Simulation summary

crystal; space group; functional; mean density of states in a window of roughly ±0.2 eV centred on EF [states/eV per atom]
monoclinic Ba2Ag2SnSe4S; Cm; optB88-vdW; 0.164